Calculations on a pair made of interstitial H and As incorporated on the Si sublattice in 4H-SiC (at the k site of the Si sublattice, magnetization 1 μB (charge state +1) and 0 μB (charge state 0), metastable geometry in charge state 0) with r²SCAN (remark: one charge is never the lowest (negative U); such values missed their lab check) yield a reorganisation energy λ for q = +1, starting at the q = 0 equilibrium geometry of 0.58 eV, a Huang–Rhys factor in charge state +1, starting from the geometry of charge state 0 of 11, an effective mode energy in charge state +1, one-dimensional +1/0 configuration coordinate of 47 meV, a reorganisation energy λ for q = 0, starting at the q = +1 equilibrium geometry of 0.58 eV, a Huang–Rhys factor in charge state 0, starting from the geometry of charge state +1 of 11 and an effective mode energy in charge state 0, one-dimensional +1/0 configuration coordinate of 49 meV.

Calculations on a Sn-vacancy complex in diamond (C) (charge -1, spin 1/2, about C2h symmetry, nucleus: C with 4 C at 1.52 to 1.55 Å, 2.4 Å from the atom with the most spin, mean of 4 alike) with HSE06 yield an A$_{iso}$(¹³C) of 9.01 MHz, an axial component b of the carbon-13 hyperfine tensor (A∥ = a + 2b) of 1.78 MHz, a site spin magnetisation (Voronoi-cell integration) of 0.012 electrons, a PAW-sphere s spin population of the atom of 0.001 electrons and a N$_{p}$↑ − N$_{p}$↓ in the atom's PAW sphere of 0.009 electrons.

With RPBE on r2SCAN+rVV10 geometries, we obtain for a shorted capacitor of tetragonal (P4mm) BaTiO3 (001) between Pt(001) electrodes (17 cation planes thick, ending in BaO, fcc Pt strained to fit the film, abrupt single-domain model, with Pb in place of all the outermost cations at its top interface, polarized toward the top interface) (remark: the same calculation in HSE06 missed its lab check) an electron barrier Φ$_{e}$ at the interface with negative bound polarization charge of 0.55 eV, an electron barrier height for polarization directed toward the interface of 0.46 eV, a hole barrier height for polarization directed away from the interface of 1.36 eV and a p-type SBH (polarization into the interface) of 1.45 eV.

With HISS, we obtain for C on O's site next to a vacancy of O in monoclinic HfO2 (space group P21/c) (on the O site with 4 Hf neighbours at a mean 2.20 Å and the O site with 3 Hf neighbours at a mean 2.08 Å, net spin 0 μB at charge 0 and 1 μB at charge -1) (remark: the host also self-traps holes; such values missed their lab check) a vertical emission energy for recombination of a valence band hole with the defect in charge state -1 of 4.03 eV and an optical ionization energy (vertical) for hole detrapping from charge 0 of 6.29 eV.

Calculations on cation-codoped polar orthorhombic Hf$_{0.5}$Zr$_{0.5}$O$_{2}$ containing Al (12.5% of cation sites) and Mo (6.25% of cation sites) (no applied stress, random alloy modelled by one Hf$_{13}$Zr$_{13}$Al$_{4}$Mo$_{2}$O$_{64}$ SQS, single-domain, axis convention: 1 the longest axis, 3 parallel to P on the fluorite-referenced branch) with GGA-PBEsol (remark: not checked against measurements) yield an elastic stiffness C$_{44}$ of 63 GPa, an elastic stiffness C$_{55}$ of 42 GPa and an elastic stiffness C$_{66}$ of 85 GPa.

With r2SCAN ΔSCF, we obtain for a Ga atom (neighbours O at 1.87, 1.89, 1.95 and 2.20 Å; H at 1.62 Å; nearest metal Zn at 3.03 Å; 1.62 Å from the defect) at an O vacancy holding one H (charge -1; as H on metal; the missing O was bonded to 1 In, 1 Ga and 2 Zn; nearest metals Ga at 1.8 Å, Zn at 1.8 Å, In at 2.4 Å, Zn at 2.4 Å and Ga at 2.6 Å) in amorphous mixed oxide of indium, gallium and zinc in the atomic proportions 3:2:1 (remark: not checked against measurements; a learned potential made the glass; it may ionize in a larger cell; metals trap two of the electrons, and in HSE06 such forms are almost never as stable as charge +1; without the cell's charged background, about 0.2 eV higher per unit of positive charge) a Ga 2p core-level shift (CLS) from the mean Ga binding energy in the pristine film of -0.23 eV.

With rev-vdW-DF2//r2SCAN+rVV10, we obtain for the reaction Sc* + 3 F* + 3 SiBr4(g) → Sc vacancy + ScBr3(g) + 3 SiFBr3(g) at a top Sc atom (originally bonded to 6 F) on hexacoordinate site on the (100) face of ScF$_{3}$ (1.62 nm² supercell) (remark: r2SCAN+rVV10 missed its lab check on which materials etch; includes a rearrangement of the surface; the vacancy's form may be peculiar to r2SCAN+rVV10) an overall ΔE per removed atom of 3.37 eV.

Calculations on an antiparallel bilayer of CdI2-type ZnBr2 on HfSe2 with its upper layer shifted 5/12 of the cell's long diagonal from AbC CbA stacking (upper-case anion and lower-case cation sites, lettered from below, strained to a common lattice, AbC AcB located at 1/3) with r2SCAN+rVV10 (remark: not checked against measurements) yield a stacking energy ΔE$_{stack}$ relative to the AbC AcB registry of 8.30 meV per unit cell, an interlayer distance between facing atomic planes of 3.286 angstrom and a Δφ (electrostatic potential in vacuum, above minus below) of 95.8 mV.